Formula  Symmetry  Functional  Remark  Result
trigonal Cd3 S1 Sn1 Te3  P3m1  N12  -  enthalpy of formation -0.33 eV per atom
hexagonal F1 H1 O1 Sr1  P6_3mc  WC  doubtful  directionally averaged hole effective mass (harmonic mean) 5.046 m₀